With vdW-DF3-opt2, we obtain for Y2PBr2 in P-3m1, No. 164 a formation energy from the elements of -1.9 eV per atom. With DFT (PBE), we obtain for Li2BaGe in Pmmn, No. 59 a density ρ of 3.67 g/cm³, a decomposition energy (negative if stable) of -17 meV per atom, a crystal binding energy relative to isolated atoms of 2.62 eV per atom and a density of states at the Fermi level of 0.12 per eV per atom. Calculations on LaPtAl2 in Cmcm, No. 63 with r2SCAN meta-GGA yield a net spin moment of 0.0 μ_B/atom. With r2SCAN meta-GGA, we obtain for a neutral B vacancy in LiAl3B2O8 in P21/c a vacancy-induced change in total magnetic moment of 3 Bohr magnetons.